We ran r²SCAN+U on a (0001)-oriented 6H-Ba3CoSb2O9 surface (terminated by a half layer of Co, with BaO3 beneath) and found that its moment within spheres of topmost atoms (Co) is 2.36 μB.

When a (010)-oriented scandium sesquisulfide surface (space group #12) (ScS2-terminated, with Sc2S2 beneath) is calculated with r²SCAN, the outer atoms move out from slab middle (S) is 0.04 Å and the outer atoms move out from slab middle (Sc) is -0.28 Å.